DFT results

[PBE0-D3(BJ)//ωB97X-D3(BJ)] gas-phase dissociative ionization e⁻ + AlMe(O2CH) → Al(O2CH) + CH3⁺ + 2 e⁻ (remark: not checked against measurements): thermochemical onset at 0 K = 11.94 eV
[r²SCAN-D4//ωB97X-D3(BJ)] BH₃⁺ + BH₃ + 2e⁻ channel in electron ionization of gaseous B₂H₆ (remark: not checked against measurements): thermochemical onset at 0 K = 13.54 eV